Hf1 Si8 Ti3 W3 Zr1 [Pmm2, no. 25] by WC (remark: doubtful: it includes the strain energy of another functional's geometry) -> mixing energy relative to Zr2W3Ti3Si8 and Hf2W3Ti3Si8 in the Pmm2 structure -0.732 meV/atom